Calculated properties

[r2SCAN + harmonic transition-state theory] Ga dangling bond backed by two As atoms and one O atom near the Al₂O₃ interface with the cation-terminated (001) face of In₀.₅Ga₀.₅As, 0.5 Å into the In0.5Ga0.5As from interface 1, the upper cation-terminated (001) face of In0.5Ga0.5As against Al2O3, total charge +1, reaction: Ga-H → bare Ga + H in a nearby bond (remark: one path at one site in one model; the bonds that change differ from those named; a higher saddle may be missing; only H's modes are counted; no tunnelling; not checked against measurements): deuterium kinetic isotope effect (kH/kD) for the backward reaction at 125 °C = 1.7, deuterium kinetic isotope effect (kH/kD) for the backward reaction at 400 °C = 1.5
[r2SCAN + harmonic transition-state theory] Si dangling bond with two Si and one O back bonds near the interface of Si(001) with a HfO₂/SiO₂ stack, 0.6 Å into the Si from interface 1, the upper (001) face of Si against SiO2, total charge 0, reaction: Si-H → bare Si + H in a nearby bond (remark: one path at one site in one model; the products have a lower arrangement; only H's modes are counted; no tunnelling; the same calculation in HSE06 missed its lab check): deuterium kinetic isotope effect (kH/kD) for the backward reaction at 125 °C = 1.8, deuterium kinetic isotope effect (kH/kD) for the backward reaction at 400 °C = 1.5
[r2SCAN + harmonic transition-state theory] trivalent silicon center bonded to one Si and two O atoms near the interface in SiO₂-covered Si₀.₇₅Ge₀.₂₅(110) strained to match Si, 1.4 Å into the amorphous SiO2 from interface 1, total charge -1, reaction: Si-H + H in a bond of the channel → bare Si + H2 (remark: one path at one site in one model; the bonds that change differ from those named; the products have a lower arrangement; only H's modes are counted; no tunnelling; the same calculation in HSE06 missed its lab check): deuterium kinetic isotope effect (kH/kD) for the backward reaction at 125 °C = 4.1, deuterium kinetic isotope effect (kH/kD) for the backward reaction at 400 °C = 2.7
[r2SCAN + harmonic transition-state theory] O vacancy in the vicinity of the a-InGa₃Zn₂O₈/a-Al₂O₃ interface, 0.3 Å into the amorphous InGa3Zn2O8 from interface 1, total charge 0, reaction: the O vacancy + H2 → 2 H on its cations (remark: one path at one site in one model; the products have a lower arrangement; only H's modes are counted; no tunnelling; not checked against measurements): deuterium kinetic isotope effect (kH/kD) for the backward reaction at 125 °C = 2.5, deuterium kinetic isotope effect (kH/kD) for the backward reaction at 400 °C = 1.9
[r2SCAN + harmonic transition-state theory] Ga dangling bond back-bonded to three N atoms near the interface of SiO₂ on the polar faces of Al₀.₂₅Ga₀.₇₅N, 0.6 Å into the Al0.25Ga0.75N from interface 1, the metal face, (0001), of Al0.25Ga0.75N against SiO2, total charge 0, reaction: Ga• + HCl → Ga-Cl + H (remark: one path at one site in one model; the released atom ends up bonded, not free; an end point may not be fully relaxed; may include a change elsewhere in the stack; more than one step, with one saddle converged; only H's modes are counted; no tunnelling; not checked against measurements): deuterium kinetic isotope effect (kH/kD) for the backward reaction at 125 °C = 5.1, deuterium kinetic isotope effect (kH/kD) for the backward reaction at 400 °C = 2.6
[r2SCAN + harmonic transition-state theory] O vacancy in the vicinity of the a-SiO₂/a-ZrO₂ interface, 0.3 Å into the amorphous ZrO2 from interface 1, total charge 0, reaction: the O vacancy + H2 → 2 H on its cations (remark: one path at one site in one model; the H2 is bound to the site; may include a change elsewhere in the stack; only H's modes are counted; no tunnelling; not checked against measurements): deuterium kinetic isotope effect (kH/kD) for the backward reaction at 125 °C = 2.0, deuterium kinetic isotope effect (kH/kD) for the backward reaction at 400 °C = 1.6
[r2SCAN + harmonic transition-state theory] Ga dangling bond back-bonded to three N atoms near the interface of SiO₂ on the polar faces of GaN, 0.7 Å into the GaN from interface 1, the Ga face, (0001), of GaN against SiO2, total charge 0, reaction: among the atoms of Ga• + HF, a step that breaks Ga-O, Ga-F, Ga-O and O-H and forms Ga-F and H-H (remark: one path at one site in one model; a more direct path may be much lower; may include a change elsewhere in the stack; more than one step, with one saddle converged; only H's modes are counted; no tunnelling; not checked against measurements): deuterium kinetic isotope effect (kH/kD) for the backward reaction at 125 °C = 4.3, deuterium kinetic isotope effect (kH/kD) for the backward reaction at 400 °C = 2.6
[r2SCAN + harmonic transition-state theory] N vacancy near the interface of Si₃N₄ on the polar faces of GaN, 3.4 Å into the amorphous Si3N4 from interface 1, the Ga face, (0001), of GaN against Si3N4, total charge +2, reaction: H in the N vacancy → the vacancy + H on a nearby anion (remark: one path at one site in one model; only H's modes are counted; no tunnelling; not checked against measurements): deuterium kinetic isotope effect (kH/kD) for the backward reaction at 125 °C = 5.3, deuterium kinetic isotope effect (kH/kD) for the backward reaction at 400 °C = 2.7
[r2SCAN + harmonic transition-state theory] a Si dangling bond (backed by two Si and one O) near the interface of HfO2 on Si(001), 0.6 Å into the Si from interface 2, the lower (001) face of Si against HfO2, total charge +1, reaction: Si-H → bare Si + H in a nearby bond (remark: one path at one site in one model; only H's modes are counted; no tunnelling; the same calculation in HSE06 missed its lab check): deuterium kinetic isotope effect (kH/kD) for the backward reaction at 125 °C = 1.8, deuterium kinetic isotope effect (kH/kD) for the backward reaction at 400 °C = 1.6
[r2SCAN + harmonic transition-state theory] host-network oxygen near the interface of a-InGa₃Zn₂O₈ covered by a-HfO₂, 0.7 Å into the amorphous InGa3Zn2O8 from interface 2, total charge +1, reaction: O-H → H on another O, sought towards the channel's middle (remark: one path at one site in one model; an end point may not be fully relaxed; the path dips below its end; the products have a lower arrangement; only H's modes are counted, with one too many at the saddle; no tunnelling; not checked against measurements): deuterium kinetic isotope effect (kH/kD) for the backward reaction at 125 °C = 1.1, deuterium kinetic isotope effect (kH/kD) for the backward reaction at 400 °C = 1.1
[r2SCAN + harmonic transition-state theory] O vacancy in the vicinity of the a-In₃GaZn₂O₈/a-HfO₂ interface, 0.8 Å into the amorphous HfO2 from interface 1, total charge +2, reaction: H in the O vacancy + H on a nearby anion → the vacancy + H2 (remark: one path at one site in one model; only H's modes are counted, with one too many at the saddle; no tunnelling; not checked against measurements): deuterium kinetic isotope effect (kH/kD) for the backward reaction at 125 °C = 1.0, deuterium kinetic isotope effect (kH/kD) for the backward reaction at 400 °C = 1.0
[r2SCAN + harmonic transition-state theory] O vacancy in the vicinity of the a-In₃GaZn₂O₈/a-Al₂O₃ interface, 1.4 Å into the amorphous Al2O3 from interface 2, total charge +2, reaction: H in the O vacancy + H on a nearby anion → the vacancy + H2 (remark: one path at one site in one model; the products have a lower arrangement; only H's modes are counted, with one too many at the saddle; no tunnelling; not checked against measurements): deuterium kinetic isotope effect (kH/kD) for the backward reaction at 125 °C = 1.0, deuterium kinetic isotope effect (kH/kD) for the backward reaction at 400 °C = 1.1
[r2SCAN + harmonic transition-state theory] Si₄O₅N₂/Si(001), Si dangling bond (backed by three Si, a centre of the Pb family) near the interface, 0.9 Å into the Si from interface 1, total charge +1, reaction: Si-H → bare Si + H in a nearby bond (remark: one path at one site in one model; the products have a lower arrangement; only H's modes are counted; no tunnelling; the same calculation in HSE06 missed its lab check): deuterium kinetic isotope effect (kH/kD) for the backward reaction at 125 °C = 1.8, deuterium kinetic isotope effect (kH/kD) for the backward reaction at 400 °C = 1.6
[r2SCAN + harmonic transition-state theory] a Si dangling bond (backed by three C) near the interface of SiO2 on the polar faces of 4H-SiC, 0.8 Å into the 4H-SiC from interface 1, the Si face, (0001), of 4H-SiC against SiO2, total charge 0, reaction: Si• + NH3 → Si-NH2 + H (remark: one path at one site in one model; an end point may not be fully relaxed; more than one step, with one saddle converged; only H's modes are counted; no tunnelling; not checked against measurements): deuterium kinetic isotope effect (kH/kD) for the backward reaction at 125 °C = 1.1, deuterium kinetic isotope effect (kH/kD) for the backward reaction at 400 °C = 1.3
[r2SCAN+rVV10 + harmonic transition-state theory] O vacancy near the interface of amorphous HfO₂ on monolayer MoS₂, 1.1 Å into the amorphous HfO2 from interface 1, total charge +2, reaction: H in the O vacancy + H on a nearby anion → the vacancy + H2 (remark: one path at one site in one model; may include a change elsewhere in the stack; only H's modes are counted; no tunnelling; not checked against measurements): deuterium kinetic isotope effect (kH/kD) for the backward reaction at 125 °C = 2.7, deuterium kinetic isotope effect (kH/kD) for the backward reaction at 400 °C = 2.2
[r2SCAN + harmonic transition-state theory] SiO₂/Si(001), Si dangling bond (backed by three Si, a model of the Pb1 centre) near the interface, 0.6 Å into the Si from interface 2, total charge 0, reaction: Si-H + H2O → Si-OH + H2 (remark: one path at one site in one model; the products have a lower arrangement; only H's modes are counted; no tunnelling; not checked against measurements): deuterium kinetic isotope effect (kH/kD) for the backward reaction at 125 °C = 2.5, deuterium kinetic isotope effect (kH/kD) for the backward reaction at 400 °C = 2.1